First-principles data

orthorhombic Co₆Sn₆Y (space group Immm), Sn-119 Moessbauer spectrometry; r2SCAN; mean isomer shift against CaSnO3 or SnO2 1.70 mm/s
orthorhombic B₄CoU (space group Pbam); r2SCAN; resistivity times mean free path along worst axis 100 ×10⁻¹⁶ Ω m²
monoclinic Bi₂MnO₆Sc (space group C2/c); r²SCAN+U; formation energy -2.15 eV/atom
orthorhombic BaInSnSr (space group Amm2); r2SCAN; width of hyperbolic range 0.26 eV; mean interband ε2 from 800 to 2500 nm 10